Computed values

formula & method & unrelaxed W$_{sep}$ [J/m²] & height of the monolayer above the substrate surface [Å] & contact work function [eV] & vacuum level change (sheet-covered minus bare surface) [eV] \\
\hline
As (0001)–ML α-In$_2$Se$_3$ (tetrahedral In down) interface & r2SCAN+rVV10 & 0.231 & 3.369 & 4.713 & 1.334 \\